Task: estimate the PBEsol result for a neutral S-site vacancy (V_S) (site 2 of 4) in a sheet of Hf3PtS8 (36 atoms per supercell).
Answer: ionization potential 5.76 eV